First-principles data

compound  symmetry  theory  remark  result
Au2Ga2Ni  P21/m, no. 11  r²SCAN  -  electrons per atom (filled shells, Ga 4p) 2.2; band centre from the Fermi level (filled shells, Ga 4p) -3.96 eV
O4Se3Sm4  Amm2, no. 38  r2SCAN shifted to the HSE06 gap  4f levels left out  calculated onset above band gap 0.20 eV; onset of direct absorption at 10 per μm 2.44 eV; direct absorption at 589 nm 0.00 per μm; efficiency of an ideal solar cell 0.5 μm thick by direct absorption 14.3 %
Bi2Cl8Te7  P-1, no. 2  r2SCAN+rVV10  -  energy above hull 0.0 meV/atom; cohesive energy 2.66 eV/atom; density 5.11 g/cm³; formation energy with spin-orbit coupling -0.658 eV/atom
C16H2Br2F10N4  P-1, no. 2  r2SCAN+rVV10  -  quadrupole coupling size (Br) 595 MHz; highest NQR line (Br) 300 MHz
AsClS5  P1, no. 1  r2SCAN+rVV10  -  electron density of states mass 2.0 m_e; effective density of conduction states at 300 K 7.3e+19 per cm³; distance to the next conduction band 0.27 eV; hole mass 1.3 m_e; hole density of states mass 2.6 m_e; effective density of valence states at 300 K 1e+20 per cm³
Au3Ba2BiGa4  P-4m2, no. 115  r²SCAN  -  field gradient Vzz (Ba) -4.17 ×10²¹ V/m²; field gradient's asymmetry (Ba) 0.53; quadrupole coupling size (Ba) 23.8 MHz; highest NQR line (Ba) 12.5 MHz; field gradient Vzz (Bi) -55.3 ×10²¹ V/m²; field gradient's asymmetry (Bi) 0.00
CsNpWO6  Imma  r2SCAN shifted to the HSE06 gap  -  calculated onset above band gap 0.15 eV; onset of direct absorption at 10 per μm 2.56 eV; direct absorption at 589 nm 0.00 per μm; efficiency of an ideal solar cell 0.5 μm thick by direct absorption 15.4 %
ilmenite-type MnSnO3  R-3  HSE06  -  calculated band gap 2.45 eV